When Pnma SrCO3(001) deposited on P6_3/mmc MoTe2(0001) is calculated with r2SCAN+rVV10 with HSE06 band edges, the valence-band edge of the film above that of the substrate is -1.46 eV and the conduction-band edge of the film above that of the substrate is 3.73 eV.
When P4_2/mnm MgF2(101) deposited on R-3m CdCN2(01-12) is calculated with r2SCAN+rVV10 with HSE06 band edges, the valence-band edge of the film above that of the substrate is -4.16 eV and the conduction-band edge of the film above that of the substrate is 1.87 eV.
We ran r2SCAN+rVV10 with HSE06 band edges on Pnma YCrO3(001) on R-3m Sr3V2O8(01-12) and found that its valence-band edge of the film above that of the substrate is 2.18 eV and its conduction-band edge of the film above that of the substrate is 1.38 eV.
When Pa-3 PtP2(100) on Pnma CaSnO3(010) is calculated with r2SCAN+rVV10 with HSE06 band edges, the valence-band edge of the film above that of the substrate is 2.43 eV and the conduction-band edge of the film above that of the substrate is -0.0170 eV.
We ran r2SCAN+rVV10 with HSE06 band edges on F-43m ZnSe(110) deposited on Pca2_1 HfO2(110) and found that its valence-band edge of the film above that of the substrate is 2.27 eV and its conduction-band edge of the film above that of the substrate is -1.43 eV.
When F-43m AlP(100) deposited on R-3m RbLaO2(10-14), coincidence cell 2 is calculated with r2SCAN+rVV10 with HSE06 band edges, the valence-band edge of the film above that of the substrate is 2.39 eV and the conduction-band edge of the film above that of the substrate is -0.0880 eV.
We ran r2SCAN+rVV10 with HSE06 band edges on P42/nmc ZrO2(101) on I41/a HfGeO4(112), fit 2 and found that its valence-band edge of the film above that of the substrate is -0.193 eV and its conduction-band edge of the film above that of the substrate is -0.744 eV.
We ran r2SCAN+rVV10 with HSE06 band edges on C2/m NiPS3(001) deposited on Fd-3m Si(111) and found that its valence-band edge of the film above that of the substrate is -1.07 eV and its conduction-band edge of the film above that of the substrate is 0.809 eV.